Calculated properties

Crystal; System; Theory; Remark; Scatter (1σ) of the initial-state O 1s binding-energy shift among 36 sites, each averaged over the non-hydroxyl O within 4 Å of the defect, relative to the same atoms without it [eV]
a-InGaZnO4 model prepared by cooling at 270 K/ps; interstitial H (charge +1); r²SCAN; "not checked against measurements; a learned potential made the glass; with the core hole its sign may differ; some sites include a lasting rearrangement of the glass"; 0.07